Calculated properties

According to HSE, Sb substituting for Te (site 1 of 7) in Cd6HgTe7 (P1) (1 in 14) has a theoretical width of the largest electronic gap close to EF of 0.980 eV and a theoretical energy separation between the highest filled and lowest empty states of 0.000 eV.